## clean Si(111)-2×2 with adatoms, band of the rock of BH2 bonded to Si (one mode per cell) at the reacting site after the step BH3(g) → BH2* + H* (at an adatom and the nearest rest atom (bare Si and bare Si)), 1.5 nm² cell
PBEsol results
remark: not checked against measurements; the product may have lower forms
infrared intensity (per cell, field normal to the surface): 0.0 km/mol

## amorphous SiO2 with 4.1 OH/nm², band of the torsion of OH bonded to Si (mixed with the rock of CH3 bonded to N; the higher in wavenumber of 2 such; one mode per cell) at the reacting site after the step O-H* + SiMe3(NMe2) → O-SiMe2(NMe2)* + CH4, 1.5 nm² cell
r2SCAN+rVV10 results
remark: not checked against measurements; one small patch, and a learned potential made the glass; noisy force constants; the product may have lower forms
infrared intensity (per cell, field normal to the surface): 5.4 km/mol